With LDA, we obtain for a (10-11)-oriented hR3-CaSi₂ surface (6.5 Å thick film) an electronic density of states near the Fermi level (within about 0.2 eV) of 0.413 states/eV per atom.

With PBEsol, we obtain for a (001)-oriented gamma-Ni surface (6.9 Å thick film) an electronic density of states near the Fermi level (within about 0.2 eV) of 1.807 states/eV per atom, a spin polarization ratio near the Fermi energy of -81.72 % and a largest atomic spin magnetic moment of 0.708 Bohr magnetons.